{"formula": "Te5 Tm2", "sg": "Cmcm, no. 63", "xc": "r2SCAN+rVV10", "volume [Å³ per atom]": 28.9}
{"formula": "Cs2Li2As", "sg": "I4/mmm", "xc": "rev-vdW-DF2", "volume [Å³ per atom]": 47.1}
{"formula": "Li4TiO4", "sg": "Cmcm", "xc": "r²SCAN", "volume [Å³ per atom]": 9.9}
{"formula": "XA-type Fe₂CoSi", "xc": "r²SCAN", "volume [Å³ per atom]": 10.8}